DFT results

SnSeTe in P3m1 by PBE+D3(BJ) -> c13 49.41 GPa, c33 67.83 GPa, c44 3.02 GPa, Poisson's ratio from the Hill-averaged bulk and shear moduli 0.434
MnNi3Al2 in P4/mmm by GGA-PBEsol -> c13 155.8 GPa, c33 202.3 GPa, c44 125.7 GPa, maximum spin magnetic moment on a single atom 3.418 μ_B, Poisson's ratio from the Hill-averaged bulk and shear moduli 0.340
hcp In by GGA-PBE -> c13 29.76 GPa, c33 48.22 GPa, c44 3.87 GPa, Poisson's ratio from the Hill-averaged bulk and shear moduli 0.459, speed of sound (longitudinal, polycrystalline) 2.328 km s⁻¹, aggregate shear-wave velocity V_S 0.639 km s⁻¹ [measured: In (A6 (tetragonal), I4/mmm): transverse speed of sound 710 m/s; In (I4/mmm): Poisson's ratio 0.45 (298 K), longitudinal speed of sound 2.6 km/s (solid, probably near melting point)]
Sr2Bi2Se5 in P-3m1 by rev-vdW-DF2 -> c13 25.74 GPa, c33 50.99 GPa, c44 29.41 GPa, Poisson's ratio from the Hill-averaged bulk and shear moduli 0.245
InGa3Al2P6 in P-4m2 by GGA-PBEsol -> c13 61.08 GPa, c33 124.2 GPa, c44 58.84 GPa, Poisson's ratio from the Hill-averaged bulk and shear moduli 0.264, H_V (empirical estimate) 6.950 GPa, speed of sound (longitudinal, polycrystalline) 6.221 km s⁻¹
SnSi7 in I-42m by GGA-PBE -> c13 51.73 GPa, c33 134.0 GPa, c44 65.79 GPa, Poisson's ratio from the Hill-averaged bulk and shear moduli 0.219, H_V (empirical estimate) 8.266 GPa, speed of sound (longitudinal, polycrystalline) 7.158 km s⁻¹
ScInN2 in R-3m by GGA-PBEsol -> c13 98.61 GPa, c33 349.5 GPa, c44 82.59 GPa
HfZrGe2O8 in I-4m2 by GGA-PBE -> c13 133.0 GPa, c33 416.5 GPa, c44 85.64 GPa, Poisson's ratio from the Hill-averaged bulk and shear moduli 0.309, speed of sound (longitudinal, polycrystalline) 6.998 km s⁻¹, aggregate shear-wave velocity V_S 3.676 km s⁻¹
SrGa2 in P6/mmm by PW91 -> c13 16.94 GPa, c33 60.79 GPa, c44 24.76 GPa, Poisson's ratio from the Hill-averaged bulk and shear moduli 0.194, speed of sound (longitudinal, polycrystalline) 4.151 km s⁻¹, aggregate shear-wave velocity V_S 2.557 km s⁻¹
YAlN2 in R3m by GGA-PBE -> c13 82.10 GPa, c33 296.1 GPa, c44 2.10 GPa, Poisson's ratio from the Hill-averaged bulk and shear moduli 0.416
Zn3SeTe2 in P3m1 by GGA-PBE -> c13 26.42 GPa, c33 90.01 GPa, c44 20.76 GPa, Poisson's ratio from the Hill-averaged bulk and shear moduli 0.285, speed of sound (longitudinal, polycrystalline) 3.840 km s⁻¹, aggregate shear-wave velocity V_S 2.106 km s⁻¹
HgZn3Te4 in P3m1 by GGA-PBEsol -> c13 28.35 GPa, c33 93.71 GPa, c44 16.74 GPa, Poisson's ratio from the Hill-averaged bulk and shear moduli 0.314, speed of sound (longitudinal, polycrystalline) 3.415 km s⁻¹, aggregate shear-wave velocity V_S 1.778 km s⁻¹
Al3PAsSb in P3m1 by GGA-PBEsol -> c13 36.48 GPa, c33 134.9 GPa, c44 31.41 GPa, Poisson's ratio from the Hill-averaged bulk and shear moduli 0.272, H_V (empirical estimate) 5.495 GPa, speed of sound (longitudinal, polycrystalline) 5.724 km s⁻¹
CV2 in P-3m1 by GGA-PBEsol -> c13 111.1 GPa, c33 468.8 GPa, c44 48.13 GPa, Drude plasma energy ħω_p averaged over directions 2.485 eV, in-plane Drude plasma frequency 2.439 eV, ω_p ∥ c 2.573 eV
CoCuAl2 in P4/mmm by GGA-PBEsol -> c13 135.2 GPa, c33 184.2 GPa, c44 124.0 GPa, Poisson's ratio from the Hill-averaged bulk and shear moduli 0.288, speed of sound (longitudinal, polycrystalline) 6.572 km s⁻¹, aggregate shear-wave velocity V_S 3.587 km s⁻¹
WRu in P4/mmm by GGA-PBEsol -> c13 256.7 GPa, c33 473.9 GPa, c44 176.2 GPa, Poisson's ratio from the Hill-averaged bulk and shear moduli 0.307, speed of sound (longitudinal, polycrystalline) 5.675 km s⁻¹, aggregate shear-wave velocity V_S 2.993 km s⁻¹
HgCd3S3Se in P3m1 by GGA-PBEsol -> c13 42.83 GPa, c33 90.84 GPa, c44 13.67 GPa, Poisson's ratio from the Hill-averaged bulk and shear moduli 0.373, speed of sound (longitudinal, polycrystalline) 3.737 km s⁻¹, aggregate shear-wave velocity V_S 1.680 km s⁻¹
YLuO3 in P3m1 by AM05 -> c13 100.9 GPa, c33 186.3 GPa, c44 87.32 GPa, Poisson's ratio from the Hill-averaged bulk and shear moduli 0.363, speed of sound (longitudinal, polycrystalline) 5.139 km s⁻¹, aggregate shear-wave velocity V_S 2.385 km s⁻¹
SnSi5C6 in P3m1 by GGA-PBEsol -> c13 61.42 GPa, c33 498.7 GPa, c44 131.4 GPa
δ-WN in P-6m2 by GGA-PBE -> c13 259.3 GPa, c33 692.3 GPa, c44 106.9 GPa
TiCoPtAl in P4mm by GGA-PBEsol -> c13 161.3 GPa, c33 292.0 GPa, c44 63.80 GPa, Poisson's ratio from the Hill-averaged bulk and shear moduli 0.418
YSc2GaN4 in I4/mmm by GGA-PBEsol -> c13 135.3 GPa, c33 384.1 GPa, c44 128.6 GPa
Pb2AlTaO6 in P4/mmm by GGA-PBE -> c13 111.7 GPa, c33 265.8 GPa, c44 105.1 GPa, Poisson's ratio from the Hill-averaged bulk and shear moduli 0.256, speed of sound (longitudinal, polycrystalline) 5.720 km s⁻¹, aggregate shear-wave velocity V_S 3.277 km s⁻¹
Ag2ClI in R-3m by GFN1-xTB (tight binding) -> c13 49.35 GPa, c33 55.46 GPa, c44 17.70 GPa, Poisson's ratio from the Hill-averaged bulk and shear moduli 0.397, speed of sound (longitudinal, polycrystalline) 3.399 km s⁻¹, aggregate shear-wave velocity V_S 1.407 km s⁻¹
NaLiTaNbO6 in R3 by GGA-PBEsol -> c13 62.90 GPa, c33 216.9 GPa, c44 55.65 GPa, Poisson's ratio from the Hill-averaged bulk and shear moduli 0.244, speed of sound (longitudinal, polycrystalline) 5.766 km s⁻¹, aggregate shear-wave velocity V_S 3.354 km s⁻¹
In2GaAl3Sb6 in P3m1 by r²SCAN -> c13 23.59 GPa, c33 110.0 GPa, c44 22.81 GPa, Poisson's ratio from the Hill-averaged bulk and shear moduli 0.264, H_V (empirical estimate) 4.284 GPa, speed of sound (longitudinal, polycrystalline) 4.236 km s⁻¹
TiVC2 in P4/mmm by GGA-PBEsol -> c13 124.7 GPa, c33 655.3 GPa, c44 192.5 GPa, Poisson's ratio from the Hill-averaged bulk and shear moduli 0.210, speed of sound (longitudinal, polycrystalline) 10.28 km s⁻¹, aggregate shear-wave velocity V_S 6.228 km s⁻¹
AlNbO4 in I41/a by GGA-PBE -> c13 118.5 GPa, c33 241.4 GPa, c44 34.14 GPa, Poisson's ratio from the Hill-averaged bulk and shear moduli 0.371, speed of sound (longitudinal, polycrystalline) 7.383 km s⁻¹, aggregate shear-wave velocity V_S 3.339 km s⁻¹
L10 PtZn by GGA-PBE -> c13 148.9 GPa, c33 211.4 GPa, c44 76.90 GPa, Drude plasma energy ħω_p averaged over directions 7.289 eV, in-plane Drude plasma frequency 6.580 eV, ω_p ∥ c 8.531 eV
Zn2SeTe in P3m1 by LDA -> c13 35.57 GPa, c33 123.4 GPa, c44 22.79 GPa, Poisson's ratio from the Hill-averaged bulk and shear moduli 0.305, speed of sound (longitudinal, polycrystalline) 4.137 km s⁻¹, aggregate shear-wave velocity V_S 2.191 km s⁻¹
LiBaP in P-62m by GGA-PBEsol -> c13 30.41 GPa, c33 80.88 GPa, c44 31.20 GPa
ZnSiN2 in P3m1 by GGA-PBE -> c13 76.81 GPa, c33 367.4 GPa, c44 72.17 GPa, Poisson's ratio from the Hill-averaged bulk and shear moduli 0.268, speed of sound (longitudinal, polycrystalline) 7.850 km s⁻¹, aggregate shear-wave velocity V_S 4.420 km s⁻¹